Computed values

## Si2N2O, recoiling O atom, sinoite structure, axes c < b < a, bonded to 2 Si, 200-atom cell at 0 K, kicked about 3° off [100], 18° from pointing at a bonded neighbour, on a line that passes 0.5 Å from the Si atom 1.6 Å ahead, one trajectory after a recoil of 35.7 eV
r2SCAN molecular dynamics results
PKA kinetic energy at t = 27.63 fs: 5.21 eV
PKA kinetic energy at t = 42.29 fs: 2.67 eV
PKA kinetic energy at t = 62.03 fs: 0.64 eV
PKA kinetic energy at t = 93.98 fs: 0.24 eV
PKA kinetic energy at t = 139.11 fs: 1.12 eV
PKA kinetic energy at t = 208.19 fs: 0.09 eV

## interstitial Cl in non-crystalline In-Zn oxide of metal ratio In:Zn = 1:1, where at net charge -1 it sits as a chloride ion forming 2.36 Å, 2.51 Å and 2.69 Å Cl–Zn bonds, electron chemical potential at the CBM, referred to (1/2)Cl2
r2SCAN results
remark: a learned potential made the glass; not checked against measurements; one site in one model
ΔE_f (charge -1): -0.72 eV

## CH3CCHC on Al-terminated Ni2Al3(10-11)
rev-vdW-DF2 results
q_Bader(ads): -2.90 e
adsorbate-induced work function change, one adsorbate per 1.21 nm²: 0.13 eV
maximum harmonic vibrational wavenumber of the adsorbate: 2959 cm-1

## gas-phase dissociative electron attachment e⁻ + SbH2(NEt2) → SbH(NEt2) + H⁻
ωB97M-V//ωB97X-D3(BJ) results
remark: not checked against measurements
0 K thermochemical threshold energy: 1.85 eV